At the PBE0 level, a nearest-neighbor S_O–Li_i pair in alpha-quartz silica (P3221, trigonal) (remark: the host may rearrange around S_O–Li_i(-1); the host may rearrange around Li_i(-1)) shows an E_bind (positive if bound) for S_O^{0} + Li_i^{-} → (S_O-Li_i)^{-} of 0.73 eV.